DFT results

amorphous SiO2 with 4.1 OH per nm², band of the bend of OH bonded to Si (mixed with the motion of the slab's own bonds; the higher in wavenumber of 2 such; one mode per cell) at the reacting site before the step O-H* + SiH2I2 → O-SiH2I* + HI, 1.5 nm² cell; DFT (PBEsol) (remark: not checked against measurements; one small patch, and a learned potential made the glass; less sure, as it couples to atoms that were held); IR intensity per cell with the field normal to the surface 76 km/mol